Calculated properties

When a neutral silicon vacancy (VSi) in Ba2NiSi3 [P-62m] (6k site at (0.22, 0.54, 0.5), Si-rich conditions) is calculated with r2SCAN, the energy of formation with atoms fixed at their unrelaxed positions is 1.79 eV and the change in net magnetisation is 0.0 μ_B. We ran r2SCAN on a neutral Zr vacancy in ZrO2 [P42/nmc] (Zr-rich) and found that its energy of formation with atoms fixed at their unrelaxed positions is 18.25 eV and its change in net magnetisation is 2 μ_B. When a neutral Ge vacancy in Fe3Ge [Pm-3m] (Ge-rich) is calculated with r2SCAN, the energy of formation with atoms fixed at their unrelaxed positions is 2.54 eV and the change in net magnetisation is -0.3 μ_B. We ran r2SCAN on a neutral yttrium vacancy (VY) in AsOYZn [P4/nmm] (Y-rich limit) and found that its energy of formation with atoms fixed at their unrelaxed positions is 9.64 eV. When a neutral cadmium vacancy (VCd) in AlAsCdSe [R3m] (Cd-rich limit) is calculated with r2SCAN+rVV10, the energy of formation with atoms fixed at their unrelaxed positions is 3.46 eV. We ran r2SCAN on a neutral Ti vacancy in BaTi5O11 [P21/c] (site 4e at 0.24 0.18 0.69, Ti-rich) and found that its energy of formation with atoms fixed at their unrelaxed positions is 16.71 eV and its change in net magnetisation is 2 μ_B. When a neutral gallium vacancy (VGa) in cubic GaMo4Se8 (Ga-rich limit) is calculated with r2SCAN, the energy of formation with atoms fixed at their unrelaxed positions is 3.20 eV and the change in net magnetisation is -3 μ_B. We ran r2SCAN+rVV10 on a neutral selenium vacancy (VSe) in cristobalite-like germanium(IV) selenide [I-42d] (Se-rich limit) and found that its energy of formation with atoms fixed at their unrelaxed positions is 2.25 eV and its change in net magnetisation is 0.0 μ_B. When a neutral aluminum vacancy (VAl) in Al2Au3Sr [Pnma] (Al-rich limit) is calculated with r2SCAN (remark: ends as Au on Al's site beside a vacancy of Au), the energy of formation with atoms fixed at their unrelaxed positions is 1.91 eV. We ran r2SCAN on a neutral chromium vacancy (VCr) in AgCrS4Ti [I212121] (Cr-rich limit) and found that its energy of formation with atoms fixed at their unrelaxed positions is 5.17 eV. When a neutral magnesium vacancy (VMg) in B2 LaMg (Mg-rich limit) is calculated with r2SCAN, the energy of formation with atoms fixed at their unrelaxed positions is 1.33 eV. When a neutral gallium vacancy (VGa) in Al7Ga4La3 [C2/m] (4i site at (0.13, 0, 0.86), Ga-rich conditions) is calculated with r2SCAN (remark: ends as Al on Ga's site beside a vacancy of Al), the energy of formation with atoms fixed at their unrelaxed positions is 1.46 eV. When a neutral yttrium vacancy (VY) in C3Te2Y6 [C2/m] (4i site at (0.27, 0, 0.82), Y-rich conditions) is calculated with r2SCAN, the energy of formation with atoms fixed at their unrelaxed positions is 4.71 eV and the change in net magnetisation is -0.4 μ_B. When a neutral nickel vacancy (VNi) in InNi2Sc [Fm-3m] (Ni-rich limit) is calculated with r2SCAN, the energy of formation with atoms fixed at their unrelaxed positions is 0.48 eV and the change in net magnetisation is 0.0 μ_B. We ran r2SCAN on a neutral V vacancy in YBiV2O8 [I-4m2] (site 2b at 0 0 0.5, V-rich) and found that its energy of formation with atoms fixed at their unrelaxed positions is 16.76 eV and its change in net magnetisation is 1 μ_B. We ran r2SCAN on a neutral Al vacancy in Sr6BiAl(BO3)6 [R-3] (Al-rich) and found that its energy of formation with atoms fixed at their unrelaxed positions is 14.47 eV and its change in net magnetisation is 1 μ_B.